Within r²SCAN, Sr substituting for Ba (5-fold site) in Ba<sub>2</sub>YO<sub>3</sub>F (P4/nmm) (on 1 of 8 sublattice sites) is found to have a lattice constant a of 4.358 Å, a lattice constant c of 13.57 Å, a mean distance from the doped site to its 5 nearest neighbours of 2.562 Å and a change in volume per atom of -1.064 %. Within HSE06, BaAg2CuF8 (I-4) is found to have a density of states within about 0.4 eV of the Fermi level of 0.012 states/eV per atom and a largest spin moment on one atom of 0.817 μB. Within HSE06, the CoNi<sub>2</sub>Al<sub>2</sub> (10-11) surface (R-3m) (thickness t = 9.1 Å) (remark: doubtful: it includes the strain energy of another functional's geometry) is found to have a surface energy of 1.56 J/m². The (10-10) surface of Y4PdZn2Al (R-3m) (5.7 Å film) was studied in r²SCAN, where its work function equals 3.21 eV.